{"compound": "Ti5In2Sn", "space_group": "I4/mmm", "system": "(100) surface, 8.3 Å film", "method": "PBEsol", "calculated electronic band gap [eV]": 0.0}
{"compound": "TaAs2 (tantalum diarsenide)", "system": "film with its surfaces parallel to the (101) planes, about 10 Å thick, with P for the outermost As", "method": "HSE06", "vacuum work function [eV]": 5.1}
{"compound": "KRhSSe", "space_group": "C2/m", "method": "r²SCAN", "S-wave velocity of the polycrystalline material [km/s]": 2.694, "Θ_D (elastic) [K]": 320.5}
{"compound": "Sb4Te7Y", "space_group": "P-3m1", "system": "neutral Te vacancy defect (site 1 of 4), 36-atom cell", "method": "rVV10", "D(E) averaged from about 0.4 eV below to about 0.4 eV above E_F [states/eV per atom]": 0.369}
{"compound": "ordered Mg0.4Cd0.2Hg0.4Te", "space_group": "C222", "method": "PBEsol", "ΔH_f [eV/atom]": -0.5}
{"compound": "Ba2H6Mg(111) surface", "space_group": "Fm-3m", "system": "13.8 Å film", "method": "HSE06", "calculated smallest direct gap [eV]": 3.653}
{"compound": "Cu2SnTe3", "space_group": "Cm", "system": "substitutional As impurity at the Sn site, 1 in 5", "method": "r²SCAN", "a-axis length [Å]": 7.480, "cell length b [Å]": 12.91, "c [Å]": 4.356, "⟨d⟩ from the doped site to its 4 NNs [Å]": 2.797, "change in average atomic volume [%]": -0.716}
{"compound": "AlGaNi3Zn2", "space_group": "C2/m", "method": "SCAN", "D(E) averaged from about 0.4 eV below to about 0.4 eV above E_F [states/eV per atom]": 0.463}
{"compound": "AsCu3S4", "space_group": "P-43m", "system": "substitutional Ge impurity at the S site, 1 in 16", "method": "PBEsol", "substitutional energy [eV]": 1.2}
{"compound": "Ti3TaNb2Ru6", "space_group": "P-3m1", "method": "PBEsol", "D(E) averaged from about 0.4 eV below to about 0.4 eV above E_F [states/eV per atom]": 1.117}
{"compound": "Li2Ga2SeTe3", "space_group": "C2", "method": "DD-PBE0", "calculated electronic band gap [eV]": 2.6}
{"compound": "Pd2RuSc3", "space_group": "P4/mmm", "method": "PBEsol", "compression modulus [GPa]": 134}